First-principles data

Crystal & System & Theory & Remark & ¹⁷O QCC (C_Q) [MHz] \\
\hline
amorphous InGaZnO$_{4}$ & O atom (bonded to 3 In and 1 Ga; 3.57 Å from the defect) at an O vacancy holding one H (charge +1; as H on metal; the missing O was bonded to 1 In, 1 Ga and 1 Zn; nearest metals Ga at 2.0 Å, In at 2.3 Å, Zn at 2.5 Å, Ga at 2.8 Å and Ga at 3.2 Å) & LAK on r2SCAN geometries & such values missed their lab check; a learned potential made the glass & 2.06 \\